Calculated properties

Compound & Symmetry & Theory & Remark & Compression modulus [GPa] & experimental value \\
\hline
C2H16Ga9N & P21 & rVV10 & - & 10 & - \\
Bi$_{4}$Br$_{2}$O$_{6}$Sr & I4/mmm & r²SCAN+D3(BJ) & - & 46 & - \\
AsF$_{5}$Mg & Immm & DFT-PBEsol & doubtful: the cell is unstable against strain in DFT & 78 & - \\
Sc2TiIn & P4/mmm & DFT-r2SCAN & - & 78 & - \\
Co$_{3}$O$_{3}$S$_{2}$Sr$_{2}$ & Pbam & PET-OMat-S (machine-learned potential) & not the ground state & 79 & - \\
BiIrLaO$_{6}$ & P$\bar{3}$1c & SevenNet-l3i5 (machine-learned potential) & - & 95 & - \\
Cl$_{4}$Cs$_{2}$Pb & C2/m & DFT-r2SCAN & - & 18 & - \\
2H-NbS$_{2}$ & P6$_{3}$/mmc & optPBE-vdW & - & 45 & NbS2 (phase not stated): bulk modulus = 57 GPa \\
KLuTe$_{2}$ & P6$_{3}$/mmc & DFT-HSE06 & - & 30 & - \\
Ru$_{4}$V$_{3}$Zn & R$\bar{3}$m & DFT-PBEsol & - & 266 & - \\
As$_{3}$Ga$_{4}$P & P$\bar{4}$3m & PET-OMAD-S (machine-learned potential) & - & 67 & - \\
CuLa$_{3}$PbS$_{7}$ & P6$_{3}$ & DFT-r2SCAN & - & 49 & - \\
HgS$_{4}$Zn$_{3}$ & R3m & PET-OMat-S (machine-learned potential) & - & 62 & - \\
Al5P2BiSb2 & R3m & SevenNet-0 (machine-learned potential) & - & 54 & - \\
ZrTaSe2Te2 & P-3m1 & rVV10 & - & 36 & - \\
Bi$_{3}$O & P6$_{3}$/mcm & DFT-PBEsol & - & 75 & - \\
AgNi$_{4}$Pt$_{3}$ & P2/m & PET-OMat-S (machine-learned potential) & - & 194 & - \\
GaLiNiRh & F$\bar{4}$3m & DFT-r2SCAN & - & 156 & - \\
Cd$_{4}$Hg$_{2}$S$_{3}$Se$_{3}$ & P3m1 & MACE-MPA-0+D3(BJ) (machine-learned potential) & - & 50 & - \\
Mg5PbSSe5 & R3 & PET-OMAD-S (machine-learned potential) & - & 40 & - \\
Mn$_{6}$STe$_{5}$ & R32 & SevenNet-0 (machine-learned potential) & not the ground state & 42 & - \\
zinc blende GeSi & - & DFT-PBEsol & - & 82 & - \\
Sr3Ir & P6322 & DFT-PBEsol & - & 23 & - \\
Au$_{4}$Ga$_{3}$Sb$_{3}$ & P3m1 & DFT-PBEsol & - & 91 & - \\